[DFT (r2SCAN)] Mo2Rh2Pt5 in C2/m, (100) face, 4.1 Å film: average nearest-neighbor distance = 2.576 Å, separation of the film's two opposite outermost atomic planes = 2.794 Å, minimum nearest-neighbour distance = 2.533 Å
[hybrid DFT (HSE06)] Cd2GeSe4 in I-42m, (101) surface, 10.5 Å film: average nearest-neighbor distance = 2.423 Å, separation of the film's two opposite outermost atomic planes = 9.309 Å, minimum nearest-neighbour distance = 2.309 Å
[hybrid DFT (HSE06)] Rb2Se5 in C2/m, (010) face, 21.2 Å film: average nearest-neighbor distance = 2.690 Å, separation of the film's two opposite outermost atomic planes = 20.98 Å, minimum nearest-neighbour distance = 2.327 Å
[DFT-PBEsol] beta-YF3-type YbF3, (010) face, 10.1 Å film: average nearest-neighbor distance = 2.193 Å, separation of the film's two opposite outermost atomic planes = 9.239 Å, minimum nearest-neighbour distance = 2.161 Å
[hybrid DFT (HSE06)] NaC in Immm, (010) face, 8.1 Å film: average nearest-neighbor distance = 1.910 Å, separation of the film's two opposite outermost atomic planes = 6.412 Å, minimum nearest-neighbour distance = 1.252 Å
[DFT (r2SCAN)] CaMg2Cu4 in I4/mmm, (100) face, 16.4 Å film: average nearest-neighbor distance = 2.555 Å, separation of the film's two opposite outermost atomic planes = 15.34 Å, minimum nearest-neighbour distance = 2.344 Å
[DFT-PBEsol] MnFe2Ga in Fm-3m, (110) face, 7.9 Å film (remark: not the ground state): average nearest-neighbor distance = 2.392 Å, separation of the film's two opposite outermost atomic planes = 6.394 Å, minimum nearest-neighbour distance = 2.346 Å
[DFT (r2SCAN)] La4Sc in I4/mmm, (110) face, 7.7 Å film: average nearest-neighbor distance = 3.358 Å, separation of the film's two opposite outermost atomic planes = 4.945 Å, minimum nearest-neighbour distance = 3.166 Å
[DFT-PBEsol] Ba3Ag4Sn2 in C2/m, (010) surface, 4.8 Å film: average nearest-neighbor distance = 2.875 Å, separation of the film's two opposite outermost atomic planes = 2.776 Å, minimum nearest-neighbour distance = 2.647 Å
[DFT (r2SCAN)] Li2S in P63/mmc, (11-20) face, 3.9 Å film (remark: doubtful): average nearest-neighbor distance = 2.323 Å, minimum nearest-neighbour distance = 2.323 Å
[DFT (r2SCAN)] LaScAl2 in P4/mmm, (110) face, 12.5 Å film: average nearest-neighbor distance = 2.991 Å, separation of the film's two opposite outermost atomic planes = 10.59 Å, minimum nearest-neighbour distance = 2.869 Å
[DFT (r2SCAN)] MgS in P63mc, (10-10) face, 6.9 Å film: average nearest-neighbor distance = 2.379 Å, separation of the film's two opposite outermost atomic planes = 9.120 Å, minimum nearest-neighbour distance = 2.349 Å
[DFT (r2SCAN)] PdCu3 in I4/mmm, (100) face, 9.2 Å film: average nearest-neighbor distance = 2.544 Å, separation of the film's two opposite outermost atomic planes = 7.482 Å, minimum nearest-neighbour distance = 2.525 Å
[DFT (r2SCAN)] Rb2RuI6 in Fm-3m, (111) face, 6.4 Å film: average nearest-neighbor distance = 2.950 Å, separation of the film's two opposite outermost atomic planes = 3.159 Å, minimum nearest-neighbour distance = 2.718 Å
[hybrid DFT (HSE06)] Pb3SeTe2 in Pmmn, (010) face, 6.4 Å film: average nearest-neighbor distance = 2.931 Å, separation of the film's two opposite outermost atomic planes = 3.432 Å, minimum nearest-neighbour distance = 2.789 Å
[DFT (r2SCAN)] Sr2PtIn6 in P-3m1, (0001) face, 12.6 Å film: average nearest-neighbor distance = 2.902 Å, separation of the film's two opposite outermost atomic planes = 10.06 Å, minimum nearest-neighbour distance = 2.738 Å